DFT results

trigonal HfMo4Se10 (P-3m1) by TASK → density of states within about 0.4 eV of the Fermi energy 0.493 states/eV per atom
tetragonal Zr2VC3 (P4/mmm) by r2SCAN+SOC → density of states within about 0.4 eV of the Fermi energy 0.372 states/eV per atom
RuCo2NiSi8 (P4/mmm), +2% biaxial strain in the (001) plane by rSCAN → density of states within about 0.4 eV of the Fermi energy 0.352 states/eV per atom
monoclinic HfNbSi4C6 (Cm) by optB88-vdW → density of states within about 0.4 eV of the Fermi energy 0.312 states/eV per atom